Simulation summary

r²SCAN gives an O atom (bonded to 2 In, 1 Ga and 1 Zn; 3.57 Å from the defect) at an O vacancy holding one H (charge -1; as H on metal; the missing O was bonded to 3 In; nearest metals In at 1.9 Å, In at 1.9 Å, In at 2.0 Å, Zn at 2.9 Å and Ga at 3.5 Å) in amorphous InGaZnO4 quenched at 3 K/ps (remark: such values missed their lab check; a learned potential made the glass; metals trap two of the electrons, and in HSE06 such forms are almost never as stable as charge +1; includes a lasting rearrangement of the glass) a C_Q (e²qQ/h) of ¹⁷O of -2.55 MHz and a η_Q of 0.33.